Simulation summary

| Formula | Space group | Case | Theory | CBM depth below vacuum [eV] |
|---|---|---|---|---|
| ordered In0.5Al0.5N(100) surface | Pmn21 | 6.6-Å-thick slab | HSE06@PBE | 4.0 |
| monoclinic InGaO3 | C2/m | (100) surface, 12.7 Å film | LDA | 5.3 |